We ran r²SCAN+rVV10 on a Mn-on-Co substitution in HfCo2Al5 (I4/mmm) (1 out of 8) and found that its density of electronic states g(E) within roughly 0.4 eV on either side of the Fermi level is 0.361 states/eV per atom, its spin polarization ratio near the Fermi energy is 1.39 %, its net spin magnetization integrated over the cell is 6.195 μ_B and its largest local magnetic moment (spin contribution) is 3.318 μ_B.
When ordered Zr0.5Ti1.5C (P-3m1) is calculated with HSE, the density of electronic states g(E) within roughly 0.4 eV on either side of the Fermi level is 0.542 states/eV per atom.
When Mg2HfZrRh4 (P4/mmm) is calculated with HSEsol, the density of electronic states g(E) within roughly 0.4 eV on either side of the Fermi level is 0.193 states/eV per atom.
When neutral N at an interstitial site in hP16-tungsten triboride (48-atom simulation cell) is calculated with AM05, the density of electronic states g(E) within roughly 0.4 eV on either side of the Fermi level is 0.159 states/eV per atom.